Computed values

InGa3TeSe3 [Cm], atomically thin sheet, 2L by r2SCAN+D3(BJ) → cleavage energy Ecl 0.3 J/m²
Bi2Sb2S3Te3 [Pm], atomically thin sheet, 1-layer by rVV10 → cleavage energy Ecl 0.4 J/m²